crystal; space group; case; theory; remark; result
anatase (TiO2); -; point defect Fe_Ti; DD-RSH-CAM; -; "minimum Fe–O interatomic distance in charge state +2 1.96 angstrom; distance of the Fe atom from the lattice site, charge +2 0.02 angstrom; minimum Fe–O interatomic distance in charge state +1 1.90 angstrom; distance of the Fe atom from the lattice site, charge +1 0.13 angstrom; minimum Fe–O interatomic distance in charge state 0 1.97 angstrom; distance of the Fe atom from the lattice site, charge 0 0.04 angstrom"
free-standing wurtzite (P6_3mc) ZnO(11-20) slab with 10 cation layers; -; with 1 HCl taken up on each face per 29 Å² cell; one-shot HSE06 on r²SCAN+rVV10 orbitals and geometries; "not checked against measurements; sensitive to the arrangement of H; the k-mesh can miss a band edge"; "VBM depth below the mean vacuum level of the two faces 8.13 eV; mean electron affinity of the two faces 5.36 eV; calculated band gap Eg (counting any surface states) 2.77 eV"
gas-phase electron-impact dissociative ionization Rh(CO)3 + e⁻ → CO⁺ + Rh(CO)2 + 2e⁻; -; -; r²SCAN-D4//ωB97X-D3(BJ); not checked against measurements; minimum energy thermochemically required for the reaction at 0 K 15.43 eV
diamond cubic Si; Fd-3m; In on Si's site next to interstitial F, in its lowest form at each charge; HSE06 hybrid DFT; -; "formation energy relative to the unstrained crystal at -1.5% hydrostatic volume strain, defect charge 0 218 meV; formation energy relative to the unstrained crystal at +1.5% hydrostatic volume strain, defect charge 0 -215 meV; E_f(ε) − E_f(0) for charge state q = 0, biaxial strain ε = -2% in the (001) plane, most favorable orientation 334 meV; strain-induced shift in formation energy for the lowest-energy defect orientation, uniaxial stress along [110], -1% strain, q = 0 51 meV"
beta-Si3N4; -; point defect Fe_Si, charge 0, spin 2, about Cs symmetry, nucleus: Si with 4 N at 1.71 to 1.74 Å, 3.08 Å from the atom with the most spin, mean of 6 alike; PBEsol on HSE06 geometries; the ground state is unsure; local spin population from Voronoi analysis 0.018 electrons
e + GaF2(NH2) → NH2 + GaF2+ + 2e (dissociative ionization, gas phase); -; -; CCSD(T)//ωB97X-D3(BJ); not checked against measurements; minimum energy thermochemically required for the reaction at 0 K 13.05 eV
gaseous AlH3(OH2); -; name: aquatrihydridoaluminium; PBE0-D3(BJ)//ωB97X-D3(BJ); not checked against measurements; "ionisation energy (vertical) 10.00 eV; adiabatic IE 8.88 eV"
H_i in a-In-Ga-Zn-O (In:Ga:Zn = 3:1:1); -; mean over 4 sites with 1 In + 1 Ga around the site; HSE06 hybrid DFT; "a learned potential made the glass; probably too shallow; leaves out levels buried in the valence band"; Kohn-Sham eigenvalue of the occupied H state minus E_CBM (q = -1) -1.73 eV
Sn_Co in CoSi2(111) (Si-terminated, site depth 0.7 Å); -; Sn relaxes off the site; rev-vdW-DF2; -; "h_Sn above the clean-surface top atomic plane 1.61 angstrom; Sn displacement from the ideal lattice site 2.29 angstrom; nearest-neighbor Sn–Si distance 2.73 angstrom; Sn Bader charge 0.34 e; maximal displacement magnitude among host atoms 0.12 angstrom"
Ge dangling bond with mixed back-bonding (two Si, one Ge) near SiO2-covered relaxed Si0.5Ge0.5(001); -; 0.9 Å into the Si0.5Ge0.5 from interface 1, total charge 0, reaction: Ge• + HF → Ge-F + H; LC-ωPBE; "one path at one site in one model; the released atom ends up bonded, not free; not checked against measurements"; "energy of the initial state with respect to the neutral dangling bond plus free HF -0.08 eV; energy of the transition state with respect to the neutral dangling bond plus free HF 1.54 eV; asymptotic reaction energy (separated reactants to separated products) 0.91 eV"
the product complex of the gas-phase reaction CH3C(O)OH + Si(O)(OSiH3)3 → CH2C(O)OH + Si(OH)(OSiH3)3; -; "doublet; second reactant: a molecular model of a non-bridging oxygen, which is an Si-O radical; surface modeled: silica"; r²SCAN-D4//ωB97X-D3(BJ); not checked against measurements; H(298 K) − ΣH(free reactants, 298 K) -148.2 kJ/mol
amorphous InGaZnO4; -; O atom (bonded to 2 In, 1 Ga and 1 Zn at 1.81 to 2.30 Å), defect-free, quenched sample 8; HSE06 on r²SCAN geometries; "such values missed their lab check; a learned potential made the glass; the sign means little, as η is near 1"; nuclear quadrupole coupling constant C_Q of ¹⁷O -3.27 MHz
gas-phase reaction B(tBu)3 → BH(tBu)2 + Me2C=CH2; -; -; CCSD(T)//PBE0-D3(BJ); the same calculation in ωB97M-V missed its lab check; ΔH‡_298K for a single step 127.9 kJ/mol
cubic Y2O3; Ia-3; Ge migration by the interstitial mechanism, path: the lowest for long-range travel, charge +4; HSE06 hybrid DFT; not checked against measurements; "ΔP_min, lowest principal value of the transition-state elastic dipole tensor less the orientational average of the ground-state one (P > 0 for expansion) -17.0 eV; second-largest eigenvalue of the migration dipole tensor P_sad − ⟨Pgs⟩, ground state averaged over its orientations, positive sign for dilation -5.1 eV; max. principal value of the migration dipole tensor, transition state minus orientational average of the ground state (> 0 for expansion) 3.6 eV"
free-standing HfO2 slab (parent phase: polar orthorhombic Pca21, orientation: (101), cation layers: 8); -; polar axis c, with 1 × (O added as a peroxide) on each face per 36 Å² cell; r²SCAN+rVV10; "not checked against measurements; it may have no barrier to the lower form; only metastable"; "vacuum level of the positively polarized surface relative to the negatively polarized surface -2.15 eV; change in ionization potential relative to the bare film (from the bulk VBM, averaged over both surfaces) 1.19 eV"
amorphous Si2N2O surface (NH2: 1.7 nm⁻², OH: 3.4 nm⁻², NH: 3.4 nm⁻²) with adsorbed CO; -; coverage 0.85 per nm², intact; rev-vdW-DF2//r²SCAN+rVV10; "not checked against measurements; one small patch, and a learned potential made the glass; the surface is metastable, as it has a lower form; at best metastable, as a reacted form is lower in r2SCAN+rVV10"; adsorption energy, negative when adsorption is favourable -0.20 eV